Calculated properties

When the band of the O-H stretch of weakly hydrogen-bonded OH bonded to Si (2 modes per cell) at the reacting site after the step O-H* + HfCl4 → O-HfCl3* + HCl on (101) surface of α-cristobalite SiO₂ with 4.9 Q³ silanols/nm² (1.6 nm² cell) is calculated with GGA-PBEsol (remark: not checked against measurements; the product may have lower forms), the infrared band strength per cell for out-of-plane polarisation is 140 km/mol.